At the r²SCAN+rVV10 level, Se substituting for Te (site 1 of 3) in W3MoS5Te3 (P3m1) (1 in 9) shows a substitutional energy of -0.95 eV.
At the DFT (PBEsol) level, the Cd_Zn defect in Nb4ZnSnC2 (P-6m2) (1 in 4) shows a substitutional energy of 0.18 eV.
At the r²SCAN+SOC level, the Zr_Ta defect in TiTaV2Ge2 (P4mm) (1 in 4) shows a substitutional energy of -0.81 eV.
At the HSE06 hybrid DFT level, Al substituting for Mg (14-fold site) in BaMg6Sn2 (P4/mmm) (1 in 24) (remark: doubtful) shows a substitutional energy of 0.29 eV.
At the OFR2 level, the Sn_Zn defect in Ti4AuZnC2 (P-6m2) (1 in 4) (remark: doubtful: it includes the strain energy of another functional's geometry) shows a substitutional energy of -1.29 eV.
According to PET-OMat-S (machine-learned potential), the Be_Co defect in L10 CoPt (P4/mmm) (1 in 16) has a substitutional energy of -0.71 eV.
According to DFT (PBEsol), the Pb_K defect in rhombohedral KNbO3 (1 in 7) has a substitutional energy of 2.03 eV.
At the rMS-RPBEl level, Sc substituting for Bi (6-fold site) in BiO2 (P-1) (1 in 12) (remark: doubtful: it includes the strain energy of another functional's geometry) shows a substitutional energy of -3.78 eV.